Calculated properties

Compound & Symmetry & Functional & Bulk modulus [GPa] \\
\hline
As$_{2}$Se$_{2}$S & #12 & r2SCAN+D4 & 26 \\
Rb2TeCl4 & I4/mmm & r2SCAN+rVV10 & 14 \\
Ca$_{3}$Cd$_{2}$As$_{2}$S$_{2}$ & #166 & r2SCAN+rVV10 & 59 \\
ordered Mg$_{0.5}$Hg$_{0.5}$Te$_{0.25}$Se$_{0.75}$ & #5 & r2SCAN+rVV10 & 48 \\
Y$_{6}$Nb$_{21}$C$_{26}$ & #225 & DFT-r2SCAN & 252 \\
ordered Rb$_{0.5}$Na$_{0.25}$Li$_{0.25}$CaI$_{3}$ & #12 & DFT-r2SCAN & 12 \\
Li$_{2}$VF$_{6}$ & #148 & r2SCAN+rVV10 & 34 \\
NiAu$_{2}$Tl$_{3}$Bi$_{3}$ & #189 & DFT-r2SCAN & 48 \\
Cr$_{2}$TiO$_{5}$ & #63 & r2SCAN+U & 191 \\
FeAl2Te4 & I-4 & DFT-r2SCAN & 32 \\
Sc$_{4}$Si$_{3}$ & #220 & DFT-r2SCAN & 89 \\
Ba$_{8}$Sr$_{8}$Y$_{8}$Al$_{5}$Si$_{3}$O$_{37}$N$_{3}$ & #1 & DFT-r2SCAN & 105 \\